Simulation summary

Ni2HgGa (No. 131) | DFT-r2SCAN | density of states within about 0.4 eV of the Fermi energy: 0.534 states/eV per atom
AgMnTiTe4 (No. 74) | DFT-PBEsol | V/N: 26.5 Å3/atom
β-MnO2 (No. 136) | r2SCAN+SOC | magnetic moment: 0.00 μB/atom
Fe3Au8 (No. 12), with the lattice vectors of Fe3Pd8 | DFT-r2SCAN | longitudinal sound velocity vl (polycrystalline): 4.545 km/s | aggregate shear-wave velocity VS: 1.838 km/s | elastic-constant Debye temperature TD: 255.0 K
CaHfN2 (No. 141) | DFT-r2SCAN | CBM effective mass: 0.18 m0
AsOF (No. 9), at p = 8 GPa | rVV10 | CBM effective mass: 0.74 m0
Ir2Ni (No. 164), (11-20) biaxial strain, ε = -1.5% | PBEsol+DMFT | max. long-lived d moment (PM state): 0.143 μ_B | maximum instantaneous local moment of a d shell: 1.050 μ_B | mass enhancement m*/m: 1.255
CaNi2AlGa (No. 119) | LAK | density of states within about 0.2 eV of the Fermi energy: 0.557 states/eV per atom
O1-NiO2 (No. 164), +1.6% axial strain in the [1-100] direction | r2SCAN+D3(BJ) | V/N: 9.8 Å3/atom
Cu2CdSiTe4 (No. 40), shear strain of +2.25% between the [100] and [010] directions | DFT-PBEsol | energy relative to the unstrained structure: 0.644 meV per atom | shear stress σs: 0.334 GPa
Nb3Si2 (P4/mbm) | DFT-HSE06 | bulk elastic modulus: 212 GPa
GaHfZr2N4 (No. 10), with the lattice vectors of ScHfZr2N4 | DFT-r2SCAN | density of states within about 0.2 eV of the Fermi energy: 0.326 states/eV per atom | shear modulus (VRH average): 107.7 GPa | isotropic Young's modulus in the Voigt–Reuss–Hill (VRH) scheme: 276.7 GPa | νH: 0.285 | longitudinal sound velocity vl (polycrystalline): 6.452 km/s | aggregate shear-wave velocity VS: 3.539 km/s